Calculated properties

PbIrNb (space group F-43m, #216) by PET-MAD-S 1.6 (machine-learned potential) -> bulk modulus B 163 GPa
SnCaBa2Te4 (space group P2/m, #10) by PBEsol -> bulk modulus B 37 GPa
VIr7 (space group Fm-3m) by HSEsol -> bulk modulus B 406 GPa
Tl4LiBr3I2 (space group C2/m, #12) by HSE06 -> bulk modulus B 10 GPa
CoTi4Si (space group I422, #97) by MACE-MPA-0 (machine-learned potential) -> bulk modulus B 148 GPa
Zn2Cd3S4Te (space group R3m, #160) by PET-MAD-S 1.6 (machine-learned potential) -> bulk modulus B 59 GPa
Al3CdLa3Ge2 (space group P-62m, #189) by PET-MAD-S 1.6 (machine-learned potential) -> bulk modulus B 67 GPa
ScY3Ga2N6 (space group P3m1) by PBEsol -> bulk modulus B 125 GPa
Ni2NbTa (space group P4/mmm, #123) by PET-OMat-S (machine-learned potential) -> bulk modulus B 182 GPa
SrLiSb (space group P4/nmm, #129) by PET-OMat-S (machine-learned potential) -> bulk modulus B 33 GPa
AuMoZr2 (space group Fm-3m, #225) by MACE-MPA-0 (machine-learned potential) -> bulk modulus B 167 GPa
ZnCuIrEu (space group R3m, #160) by PBEsol -> bulk modulus B 72 GPa
RhTiP (space group P-62m, #189) by MACE-MPA-0 (machine-learned potential) -> bulk modulus B 175 GPa
GaN (space group P63/mmc, #194) by PBEsol -> bulk modulus B 220 GPa [experiment: GaN (wurtzite, P63mc): bulk modulus 210 GPa (300 K, adiabatic, from the measured elastic constants)]
HfAg2Cl6 (space group P-31m, #162) by rVV10 -> bulk modulus B 20 GPa
Li3HfZr2Se6 (space group P-31m) by HSE06 -> bulk modulus B 57 GPa